At the r2SCAN+rVV10 level, Ba₇As₄O (space group C2/m) shows a nearest neighbours (Ba–O) of 2.43 Å and a nearest neighbours (Ba–As) of 3.15 Å. According to r2SCAN, ordered SrAg₂In₁.₅Ga₀.₅ (space group P4̄m2) has a quadrupole coupling size (Ga) of 14.0 MHz and a highest NQR line (Ga) of 6.99 MHz.